crystal; space group; theory; remark; shortest Mo–neighbor distance in the first coordination shell [Å]
MoWO6; P4mm; r²SCAN; doubtful: two programs disagree under PBEsol; 1.707